DFT results

Task: estimate the DFT (PBEsol) result for Dy2CuGa in P4/mmm (-1.5% [001] uniaxial strain) (remark: not the ground state).
Answer: average Poisson strain 0.561 %

Q: What does HSE06 hybrid DFT give for Zn3STe2 in P3m1 (+1% [1-100] uniaxial strain)?
A: The average Poisson strain is -0.276 %.